Calculated properties

GaAl2BSb4 (space group Pm, #6) was studied in LDA, where its hole mass (harmonic mean over directions) equals 0.138 m_e.
ordered PbS0.25Se0.5Te0.25 (space group R3m, #160) was studied in optB88-vdW (remark: doubtful), where its hole mass (harmonic mean over directions) equals 0.123 m_e.
ordered Mg0.25Cd0.25Zn0.5S (space group I-42m, #121) was studied in r2SCAN, where its hole mass (harmonic mean over directions) equals 0.487 m_e and its highest zone-centre vibration of the computed cell equals 371.9 cm⁻¹.
Within PBEsol, Rb2H2Se (space group C2/c, #15) (remark: doubtful) is found to have a hole mass (harmonic mean over directions) of 2.725 m_e.
Within BEEF-vdW, ordered AlAs0.6Sb0.4 (space group Imm2, #44) is found to have a hole mass (harmonic mean over directions) of 0.325 m_e.
Within PBEsol, ordered AgAlSe0.5S1.5 (space group C2, #5) is found to have a hole mass (harmonic mean over directions) of 0.556 m_e, a shear modulus (Hill average) of 19.87 GPa, a Young's modulus (Hill average) of 54.48 GPa, a highest zone-centre vibration of the computed cell of 430.9 cm⁻¹, a Poisson's ratio (Hill average) of 0.371 and a longitudinal speed of sound in a polycrystal of 4.745 km/s.
ordered Cs0.5Rb0.5LaO2 (space group P-6m2, #187) was studied in TM, where its hole mass (harmonic mean over directions) equals 1.605 m_e.
Within rVV10, Cu2ThBr6 (space group P-31m) (remark: doubtful) is found to have a hole mass (harmonic mean over directions) of 1.730 m_e.
Within LDA, CSbO3 (space group R-3m) (remark: doubtful) is found to have a hole mass (harmonic mean over directions) of 0.446 m_e.
Within r2SCAN, K2CaTa2O7 (space group I4/mmm, #139) (remark: doubtful) is found to have a hole mass (harmonic mean over directions) of 2.018 m_e.
FrLuO2 (space group P63/mmc, #194) was studied in PBEsol, where its hole mass (harmonic mean over directions) equals 0.783 m_e, its shear modulus (Hill average) equals 46.48 GPa, its Young's modulus (Hill average) equals 119.3 GPa, its elastic constant C11 equals 204.2 GPa and its elastic constant C12 equals 59.23 GPa.
Within rSCAN, Zr2SnGeO8 (space group Cmmm) is found to have a hole mass (harmonic mean over directions) of 1.773 m_e.